Calculated properties

* MgPd4Zn3 intermetallic (space group P4/mmm), neutral V_Mg, 32-atom supercell: DFT (r2SCAN) average outward movement of the atoms coordinating the defect site -0.046 Å, maximum host-atom displacement Δr_max 0.059 Å
* Y2SbTe (space group P4/mmm), Bi_Sb, 1/8 substitution: DFT (r2SCAN) cell parameter a 4.379 Å, c lattice constant 6.189 Å, average distance from the dopant site to its 6 nearest neighbors 3.133 Å, relative variation of the volume per atom 0.388 %
* Sn2AuAg3S4Te2 (space group P1): PET-OMAD-S+D3(BJ) (machine-learned potential) mean atomic volume 24.5 Å³ per atom
* calcium manganese arsenide (CaMn6As4) (space group P-6m2), neutral Ca_As (9-fold site), 33-atom supercell: DFT-PBEsol (remark: not the ground state) mean density of states in a window of roughly ±0.4 eV centred on EF 0.807 states/eV per atom, DOS spin polarization near EF -19.00 %, cell spin magnetic moment 36.8 μB, largest local spin magnetic moment μ_spin 2.376 μB
* 2H-tantalum diselenide (space group P6_3/mmc), Gd_Ta, 1/8 substitution: rVV10 mean density of states in a window of roughly ±0.4 eV centred on EF 0.557 states/eV per atom, DOS spin polarization near EF 2.44 %, cell spin magnetic moment 6.591 μB, largest local spin magnetic moment μ_spin 6.944 μB
* MnSr2TeO6 (100) (space group I4/m), 11.2 Å slab: DFT (r2SCAN) (remark: not the ground state) ionization potential 5.29 eV
* niobium tetratelluride (space group C2/c), In_Nb, 1/6 substitution: MS0 theoretical ε(lowest unoccupied) − ε(highest occupied) 0.000 eV
* TiMo2GaC2 (space group P63/mmc), neutral Ga-on-Ti antisite, 48-atom cell: hybrid DFT (HSE06) mean density of states in a window of roughly ±0.4 eV centred on EF 0.338 states/eV per atom